Formula	System	Functional	Remark	Binding energy (positive if bound) relative to interstitial H 4.3 Å into the amorphous Si3N4 (Fermi level at the VBM of Si) [eV]	Binding energy (positive if bound) relative to interstitial H 4.3 Å into the amorphous Si3N4 (Fermi level at mid-gap of Si) [eV]
an N vacancy with added H near the interface of Si3N4 on Si(001)	0.3 Å into the amorphous Si3N4 from interface 1	r²SCAN	one site in one model; the defect moves or rebonds away from this site; the passivant doesn't stay bonded at the defect; includes a wider rearrangement of the stack; not checked against measurements	-0.48	-0.48